r2SCAN + Landauer transport predicts that interstitial C at the asymmetric 52.2° grain boundary (3 -4 0)/(2 -11 10) (Σ75) in fcc Rh (site ranked 17 of 141 from the most stable by a learned potential, 0.92 solute atoms per nm²) (remark: this method missed its lab check on pure metals' clean boundaries) has an increase in resistance-area product over the clean boundary of 0.008 fΩ m², a specific resistance (resistance × area) of 0.422 fΩ m², a 1 − T̄ for electrons incident from the (3 -4 0) grain (T̄ = mean transmission probability) of 49.8 %, a 1 − T̄ for electrons incident from the (2 -11 10) grain (T̄ = mean transmission probability) of 49.3 % and an areal Landauer conductance of 1.174 ×10¹⁵ S/m².
r²SCAN predicts that an O atom (bonded to 2 In and 2 Zn; 2.87 Å from the defect) at an O vacancy holding two H (charge 0; as two H on metals; the missing O was bonded to 3 In; nearest metals In at 2.0 Å, In at 2.4 Å, In at 2.5 Å, In at 2.6 Å and In at 3.1 Å) in amorphous 5:1:6 indium-gallium-zinc oxide (remark: not checked against measurements; a learned potential made the glass; includes a lasting rearrangement of the glass; with the core hole its sign may differ) has an O 1s binding energy shift in the initial-state approximation, relative to the O mean in the pristine film of -0.09 eV and a defect-induced initial-state shift in the O 1s binding energy of the same atom of -0.10 eV.
r2SCAN+rVV10 gives phenylphosphonic acid adsorbed on clean W(110) (1.13 nm² cell) a molecular E_ads, negative for exothermic adsorption of -4.45 eV.
r2SCAN+rVV10 gives the reaction Si-H* + RuCpEt(CO)2 → Si-RuEt(CO)2* + CpH (RuCpEt(CO)2 = dicarbonyl(cyclopentadienyl)(ethyl)ruthenium) on dimerized Si(100)-(2×1) surface saturated with one H atom per dimer atom (1.18 nm² cell) a length of the new Ru-Si bond in the product of 2.38 angstrom.
PBE0-D3(BJ) on r2SCAN+rVV10 geometries predicts that the reaction Si-O + H2O → Si-OH + H-O of one molecule with one Si-O bond in amorphous SiO2 with one OH group to six Si (modelled as Si36O75H6) (at one 1.62 Å bond picked as typical, with the attacked Si bonded to 4 O, and the leaving O to 2 Si at an angle of 131° to the bond) (remark: the same calculation in r2SCAN+rVV10 missed its lab check on reaction energies; the glass is a bond-switching model) has a reaction energy relative to the gas-phase molecule and the pristine glass (negative = exothermic) of 0.54 eV.
HSE gives C_La in A-type lanthanum sesquioxide (in its lowest form at each charge) (remark: not checked against measurements) a lowest principal elastic dipole moment at charge +1 and EF = Ev (positive sign: defect expands the lattice) of -3.0 eV, an elastic dipole P_mid (intermediate eigenvalue, positive for outward expansion of the crystal), charge +1, EF = VBM of -2.6 eV and a P1 in the +1 charge state for EF = Ev (elastic dipole principal values ordered P1 ≥ P2 ≥ P3, positive for dilatation of the crystal) of 7.8 eV.
ωB97X-D3(BJ) gives the homogeneous gas-phase ligand metathesis MoCl4 + SiH3N(CH3)2 → Mo(N(CH3)2)Cl3 + SiH3Cl a triplet-path activation entropy from the free reactants (298 K, 1 bar) of -197.4 J/(mol K) and a zero-point component of ΔH‡ for the S = 1 pathway vs. separated reactants of 8.7 kJ mol⁻¹.
ωB97X-D3(BJ) predicts that the entrance-channel complex of the gas-phase MoI4 + SiH4 → MoH(SiH3)I4 oxidative addition (triplet) has an entropy change from the isolated reactants at 298 K and 1 bar of -91.1 J/(mol K), a Hirshfeld partial charge summed over the first reactant's atoms of 0.06 e and a net spin population on the first reactant fragment of 2.00.
r2SCAN+rVV10 predicts that the (100)-oriented 180° domain wall in tetragonal PbTiO3 (at -2% biaxial strain across the polar axis) has a mean Ti bond length in the bulk-like region of a domain of 1.914 angstrom, a mean Pb bond length in the bulk-like region of a domain of 2.622 angstrom, a mean Ti bond length at the domain wall of 1.912 angstrom, a mean Pb bond length at the domain wall of 2.724 angstrom, an average Pb bond length at the saddle point of domain-wall motion of 2.745 angstrom and an average Ti bond length at the saddle point of domain-wall motion of 2.014 angstrom.
RPBE//r2SCAN+rVV10 gives the etch step (*O)3Si(OH) + HF(g) + NH3(g) → (*O)2SiF(OH) + *OH + NH3(g) (HF breaking the Si-O back bond, with NH3 as the proton's relay) on α-quartz SiO2(10-10) with 7.6 vicinal silanols per nm² (1.31 nm² cell) (remark: not checked against measurements; a better way to the gas may need less) a desorption energy of the gas-phase product of 0.08 eV.
transition-state theory on optB88-vdW//r2SCAN+rVV10 predicts that the reaction Hf(NMe2)4 → C8H23HfN4* + H* (by C-H scission; Hf(NMe2)4 = tetrakis(dimethylamido)hafnium) at a full inhibitor layer of 3-hexyne (bound by hexyne → C6H9* + ½ H2; 3.2 per nm²) on clean Ru(0001) (1.57 nm² cell, gas at 10 Pa) (remark: not checked against measurements; a product has no bond to the surface, and might desorb; with estimated vibrations) has a log10(k_rev/s⁻¹) at 250 °C of 6.1.
ωB97M-V/SMD//B3LYP-D4 gives aqueous Si-N scission of Si(OH)3-NH2 (SiN cluster model) by 2 HF (3 further explicit waters, etchant at 1 mol/L, its parts already together, associative path) (remark: this method missed its lab check; ωB97M-V's Si-N barriers are far below those from measured etch rates) a gas-phase electronic contribution to the activation free energy at 25 °C of 42.7 kJ mol⁻¹, an implicit solvation contribution to the free energy barrier at 25 °C of -7.1 kJ mol⁻¹, a ΔZPE‡ at 25 °C of -14.5 kJ mol⁻¹, a thermal enthalpy term ΔH‡_therm of the Gibbs energy of activation at 25 °C of 3.9 kJ mol⁻¹ and a −TΔ‡S (25 °C) of -8.7 kJ mol⁻¹.
r2SCAN-D4//ωB97X-D3(BJ) predicts that the gas-phase dissociative ionization e⁻ + ZnEt(vinyl) → ZnEt⁺ + C2H3 + 2 e⁻ (remark: not checked against measurements) has a thermochemical threshold at 0 K of 10.25 eV.
HSE predicts that Mn_Si in 4H-carborundum (No. 186) (4H polytype, charge -2, spin 5/2, on the hexagonal site of Si, about C3v symmetry, nucleus: C with 4 Si at 1.87 to 1.91 Å, 4.79 Å from the atom with the most spin, mean of 3 alike) has a smallest-magnitude principal value of the ¹³C hyperfine tensor of 0.98 MHz, an intermediate-magnitude principal value of the ¹³C hyperfine tensor of 1.00 MHz, a principal ¹³C hyperfine coupling constant of largest magnitude of 1.65 MHz and a part of the ¹³C hyperfine constant a_iso due to core-electron spin polarization of -0.03 MHz.
r²SCAN gives an O atom (bonded to 1 In and 2 Ga; 3.11 Å from the defect) at interstitial H (charge -1; as a hydroxyl; nearest metals Ga at 2.5 Å, Ga at 2.6 Å, Zn at 2.6 Å, In at 2.7 Å and Ga at 2.8 Å) in InGaZnO4 quenched into the amorphous state at 270 K ps⁻¹ (remark: such values missed their lab check; a learned potential made the glass; it may ionize in a larger cell; metals trap two of the electrons, and in HSE06 such forms are almost never as stable as charge +1; includes a lasting rearrangement of the glass) a nuclear quadrupole coupling constant C_Q of ¹⁷O of 4.56 MHz and an electric-field-gradient (EFG) asymmetry η of 0.62.
r2SCAN on HSE06 geometries predicts that the N_O-N_O associate in zinc monoxide (ZnO) (charge -1, spin 1/2, about Cs symmetry, nucleus: O with 4 Zn at 1.96 to 2.02 Å, 3.22 Å from the atom with the most spin, mean of 2 alike) has a ¹⁷O nuclear quadrupole coupling e²Qq/h of 0.27 MHz and a ∫(ρ↑ − ρ↓) dV over the atom's Voronoi cell of 0.019 electrons.